Computed values

Formula & Symmetry & Case & Theory & Result \\
\hline
PtO2 & - & sheet & LDA & conduction band minimum below the vacuum level 5.5 eV \\
Ti5Al2C3 & R-3m & - & PBEsol & ΔHf -0.8 eV atom⁻¹ \\
β-Si₃N₄ & - & - & GFN1-xTB (tight binding) & hole conductivity effective mass (directional harmonic mean) 1.701 m_0 \\
tetragonal Cd₄ZnS₃Te₂ & I4mm & - & LDA & calculated band gap 0.0 eV \\